orthorhombic Hf2N5Ti2Zr(010) (Imm2), d_slab = 6.6 Å; LDA; D(E) averaged from about 0.2 eV below to about 0.2 eV above E_F 0.368 states/eV per atom
TiMoN2 (P-6m2), (11-20) surface, 4.3 Å film; LDA; D(E) averaged from about 0.2 eV below to about 0.2 eV above E_F 0.671 states/eV per atom